DFT results

Task: estimate the r2SCAN + spin-orbit coupling result for hole carriers in B2S3 (P2_1/c).
Answer: Seebeck coefficient α for a doping density of 1e+18/cm³ at 900 K 738 μV K⁻¹, Seebeck coefficient α for a doping density of 1e+19/cm³ at 900 K 539 μV K⁻¹, Seebeck coefficient α for a doping density of 1e+20/cm³ at 900 K 344 μV K⁻¹ and Seebeck coefficient α for a doping density of 1e+21/cm³ at 900 K 170 μV K⁻¹

Q: What does DFT (r2SCAN) give for La3AuZn2 (P4/mmm)?
A: The main component Vzz of the EFG tensor at Au is -6.76 ×10²¹ V/m², the asymmetry parameter η of the Au EFG tensor is 0.00, the magnitude of the Au quadrupole coupling constant is 89.5 MHz and the highest nuclear quadrupole resonance frequency of gold is 44.7 MHz.

Task: estimate the DFT (r2SCAN) result for SmCo2Ge2 (I4/mmm).
Answer: Néel temperature TN with the 4f magnetic moments neglected 142 K, magnetic ordering temperature in the mean-field approximation with 4f moments omitted 208 K, bandwidth of spin-wave excitations 217 meV, maximum magnon velocity 89 km/s and lowest spin-wave speed c_min 27 km/s

Q: What does r2SCAN with HSE06 band edges give for K_i in K2UO4 (I4/mmm) (under the most favorable growth conditions for the defect)?
A: The E_form (EF at midgap) is -0.34 eV.

Task: estimate the hybrid DFT (HSE06) result for Va_B in c-BP (remark: further charges may be stable).
Answer: (+/0) level relative to the valence band maximum 0.32 eV, (+/0) level's depth below the conduction band minimum 1.64 eV, (0/-) level relative to the valence band maximum 0.84 eV, (0/-) level's depth below the conduction band minimum 1.13 eV, (-/2-) level relative to the valence band maximum 1.70 eV and (-/2-) level's depth below the conduction band minimum 0.26 eV

Q: What does DFT (r2SCAN) give for V3PdAu (I4mm) (remark: The state that began with all its spins parallel has lost its moments, and lies 35 meV per spin above this order in r2SCAN, which is far less than parallel spins do in the model. So its spins don't follow the model, and none of these values can be relied on)?
A: The antiferromagnetic-to-paramagnetic transition temperature is 522 K, the mean-field transition temperature TMF is 848 K, the Weiss temperature is -147 K, the bandwidth of spin-wave excitations is 489 meV and the maximum magnon velocity is 92 km/s.

Task: estimate the DFT (r2SCAN) result for the 193Ir Mössbauer parameters of Y3RhIr2Al2Sn (Amm2).
Answer: quadrupole splitting ΔEQ of Ir 4.87 mm/s, main component Vzz of the EFG tensor at Ir 31.3 ×10²¹ V/m² and asymmetry parameter η of the Ir EFG tensor 0.21

Task: estimate the DFT (r2SCAN) result for the 193Ir Mössbauer spectrum of CoIrPt6 (I4/mmm).
Answer: quadrupole splitting ΔEQ of Ir -0.94 mm/s, main component Vzz of the EFG tensor at Ir -6.08 ×10²¹ V/m² and asymmetry parameter η of the Ir EFG tensor 0.00